Simulation summary

| compound | space group | system | functional | remark | result | measured |
|---|---|---|---|---|---|---|
| AuCl (gold monochloride) | P42/ncm | - | r2SCAN | - | calculated density 7.37 g/cm³; ΔE vs. competing phases 9 meV per atom; energy of cohesion 2.67 eV per atom | AuCl (I41/amd): density = 7.57 g/cm³, cohesive energy = 526 kJ/mol (heats of formation) |
| ZnGaGeN3 | P21 | temperature: 300 | Boltzmann equation in the hybrid HSE06 | - | orientationally averaged κ_ph at room temperature from the BTE with HSE06 force constants 80.57 W/mK; min. principal κ_L (300 K, BTE, HSE06) 74.90 W/mK; max-to-min anisotropy ratio of the phonon thermal conductivity at room temperature from HSE06 BTE calculations 1.15; average phonon linewidth as a percentage of frequency at room temperature from a BTE calculation at the HSE06 level 0.46 %; off-diagonal share of the lattice thermal conductivity at room temperature in an HSE06 BTE calculation 0.44 % | - |
| Y6BeI12 | R-3 | - | r2SCAN | - | wavenumber of the strongest IR band 451 1/cm; band strength A of the most intense infrared absorption 3554 km/mol per formula unit; volume-normalised total infrared band strength 9.67 km/mol per Å³; fraction of the total IR intensity in the strongest line 49 %; ω_max(Γ) without LO-TO splitting 467 1/cm | - |
| B2SbP | I-42d | - | HSE06 | - | calculated band gap 1.54 eV | - |
| CoAl2BO6 | Pnma | - | r2SCAN+U | - | atomic volume 8.6 A^3/atom | - |
| PtWO4 | Cmmm | - | r2SCAN+U | - | formation energy -1.41 eV per atom | - |
| Ge4Si5O18 | C2 | - | r2SCAN, of the electrons alone, at long wavelengths | - | optical birefringence 0.016; refractive index 1.613 | - |
| Ni5Ge3 | C2/c | - | r2SCAN | - | shear modulus 65 GPa; E 173 GPa | - |
| Zr2CN | C2/m | - | r2SCAN, from the optical spectrum | - | intraband plasma frequency 6.17 eV | - |
| SrMg3Cd2 | P6/mmm | - | r2SCAN | - | shear modulus 21 GPa; E 53 GPa | - |
| Ni3In2Se2 | R-3m | (0001) surface, no spin | PBEsol | - | work function Φ 4.56 eV | - |
| NdNiGe2 | Cmcm | - | r2SCAN | - | atomic volume 18.5 A^3/atom | - |
| InAl3Te6 | Pm | - | r2SCAN | - | atomic volume 33.9 A^3/atom | - |
| Pt2TiO6 | Pnnm | - | Boltzmann equation in r2SCAN+U | - | coherence fraction κ_C/κ_L at room temperature (r2SCAN+U, BTE) 2.23 %; κ_L,max/κ_L,min at room temperature from the r²SCAN+U phonon BTE 3.02; lowest directional κ_L at room temperature (r2SCAN+U, phonon BTE) 13.60 W/mK; average phonon linewidth-to-frequency ratio at room temperature from the Boltzmann transport equation with r2SCAN+U 1.60 %; r2SCAN+U BTE lattice thermal conductivity κ_lat at room temperature, averaged over x, y and z 23.88 W/mK | - |
| Mg5SiSb | P4/mmm | (102) surface | r2SCAN | perhaps lowered by a distortion | specific surface energy 0.33 J m⁻² | - |
| KFe2SbO6 | R-3 | temperature: 300 | Boltzmann equation in PET-OMat, on a structure that the potential relaxed and DFT didn't | - | average fractional linewidth Γ/ω at room temperature from the phonon BTE with an ML potential 2.29 %; off-diagonal share of the lattice thermal conductivity at room temperature in an MLIP-based BTE calculation 6.98 %; fraction of the scattering of heat-carrying phonons arising from four-phonon (4ph) processes at room temperature in a Boltzmann transport calculation with a machine learning interatomic potential (MLIP) 8.2 %; phonon mean-free-path at a normalised accumulated thermal conductivity of 0.5 at room temperature (Peierls–Boltzmann equation, ML interatomic potential) 12.4 nm | - |
| Cu4Zn5CoS10 | R3m | (0001) surface | r2SCAN | - | specific surface energy 0.42 J m⁻² | - |
| Pb2ZnCoGe2O8 | P3 | - | r2SCAN+U | - | calculated density 6.30 g/cm³; ΔE vs. competing phases 32 meV per atom | - |
| LiFe2GaRh2O8 | P43212 | (100) surface | r2SCAN+U | - | specific surface energy 1.52 J m⁻² | - |
| ScGaAl2 | P4/mmm | (111) surface | r2SCAN | - | specific surface energy 1.18 J m⁻² | - |
| Ti3NbC2N2 | P4/mmm | spin-orbit: if heavy | r2SCAN | - | ω_ln 32.1 meV; clean-limit λ_L (r2SCAN, SOC-corrected where applicable) 40 nm; ξ_0 (clean limit, r2SCAN + any SOC correction) 66 nm; r2SCAN Fermi-surface spread of the superconducting gap Δ_k, including any spin-orbit correction 46 %; λ⟨ω²⟩ (r2SCAN, with any SOC correction) 1247 meV² | - |
| Ag2ZnSiTe4 | I-42m | gap: HSE06, wavelength: 248, period: 100, width: 30, height: 150 | r2SCAN with the gap of HSE06, with independent particles | - | film RI at 248 nm 2.50; thin-film extinction coefficient (k) at λ = 248 nm 2.12 | - |
| Be2Si9S20 | P-42m | - | HSE06 | - | calculated band gap 3.17 eV | - |
| CuInHfSe3 | Cmcm | - | r2SCAN+rVV10 | - | bulk modulus B_0 43 GPa | - |